{"formula": "Y3AlO6", "sg": "Cmc21", "case": "Co substituting for Al, 1 in 4", "xc": "r2SCAN+rVV10", "remark": "doubtful: it includes the strain energy of another functional's geometry", "substitution energy [eV]": 5.46}
{"formula": "Hf4PdCu", "sg": "P4/mmm", "case": "neutral Pd-on-Cu antisite defect (Pd(Cu)), 54-atom cell, from the pure elements", "xc": "r2SCAN+SOC", "remark": "doubtful: it includes the strain energy of another functional's geometry", "formation energy [eV]": -1.07}